HISS predicts that a regular N atom (as a self-trapping site) near the interface of SiO2 on Si3N4 (at a depth of 6.2 Å in amorphous Si3N4 from interface 2, 3-fold coordinated by Si) (remark: one site in one model; shallow levels aren't counted; the carrier is trapped on other atoms nearby) has a stable charge state at the VBM of amorphous Si3N4 of 1 e and a stable charge state at the CBM of amorphous Si3N4 of 0.00 e.